formula	case	method	remark	result
free-standing (111) slab of polar orthorhombic (Pca21) ZrO2 with 5 cation layers	polar c axis, bare surfaces	r2SCAN+rVV10	the same calculation in HSE06 missed its lab check; the k-mesh can miss a band edge	bulk-referenced ionization potential of the positively polarized surface 6.72 eV; IE from the bulk valence band edge (P⁻ face) 8.16 eV
a free-standing (101) film of 8 cation layers cut from tetragonal (P42/nmc) HfO2	indexed on a 3.6 × 3.6 × 5.2 Å cell, bare	one-shot HSE06 on r2SCAN+rVV10 orbitals and geometries	this method missed its lab check; the k-mesh can miss a band edge	bulk-referenced ionization potential (average of the two surfaces) 8.34 eV